Simulation summary

reaction Rh(MeCp)* + H* → Rh* + MeCpH* on Rh(100), MeCpH: 1-methylcyclopentadiene by harmonic transition-state theory on rev-vdW-DF2 (remark: this method missed its lab check on barriers; the saddle is only one stage's, and another may be higher; the barrier may be far too high, as the path may not begin at the reactant's lowest pose; DFT didn't follow the whole path) → log10 of the backward rate constant in s⁻¹ (300 °C, per site at unit coverages) 6.5